Calculated properties

As measured, TiO2 (rutile, P42/mnm) has a mean surface energy of 2.2 J/m² (anhydrous surface).
Task: estimate the DFT (r2SCAN) result for a (301)-oriented surface of rutile TiO2.
Answer: E_surf 1.09 J/m²